{"compound": "interstitial H near the interface of SiO2 on relaxed Si0.75Ge0.25(001)", "system": "depth of 5.8 Å in amorphous SiO2 from interface 2, 1 O neighbor(s) in charge state +1, 1 Si neighbor(s) in charge state -1", "method": "r2SCAN meta-GGA", "remark": "one site in one model; its depth differs with its charge; the same calculation in HSE06 missed its lab check", "U_eff (q = 0) [eV]": -1.22}
{"compound": "oxygen interstitial (O_i) in the vicinity of the SiO2–4H-SiC(11-20) interface", "system": "depth of 1.0 Å in amorphous SiO2 from interface 2, 2 Si neighbor(s) in charge state +2, 2 Si neighbor(s) in charge state -2", "method": "r2SCAN meta-GGA", "remark": "one site in one model; includes a wider rearrangement of the stack; its rebonding leaves an atom further out short of a bond; the defect moves or rebonds away from this site; its depth differs with its charge; the same calculation in HSE06 missed its lab check", "U_eff (q = 0) [eV]": 0.53}